Calculated properties

At the DFT (r2SCAN) level, PtRhNaSi in Cmcm shows a total magnetic moment per atom of 0.0 Bohr magnetons per atom.

At the DFT (r2SCAN) level, NbTi2N3(001) in P4/nmm shows a surface energy per unit area of 1.1 J/m².

At the DFT (r2SCAN) level, strontium fluoroberyllate (SrBeF4) in P21/c shows a shear modulus G of 31 GPa and a Young modulus of 81 GPa.

According to hybrid DFT (HSE06), Zn2GaO5B in Pbam has an E_form of -1.9 eV atom⁻¹.

According to DFT (r2SCAN), CeYSb2 in R-3m has an E_form of -1.4 eV atom⁻¹.

At the DFT (r2SCAN) level, LaCo2Al9 in P6/mmm (elements: metals) (remark: another defect is cheaper) shows a minimum site-exchange energy of two unlike atoms of 3.41 eV.

At the the study of doping limits (r²SCAN, against HSE06's band edges) level, cadmium metastannate (CdSnO3) in R3c shows an EC − EF at the n-type doping limit of -1.50 eV and a p-type doping limit above the VBM of 1.70 eV.

According to DFT (r2SCAN), V15TaIrIn15O64 in P1 has a total magnetic moment per atom of 0.0 Bohr magnetons per atom.